DFT (r2SCAN) gives VCr2Ge in Ama2 a closest Cr–Cr contact distance of 2.33 Å, a dNN(V–Cr) of 2.33 Å and a dNN(Cr–Ge) of 2.59 Å.
r2SCAN+U gives AcFe2RhO6(O2) in P2/m an average volume per atom of 13 A^3/atom.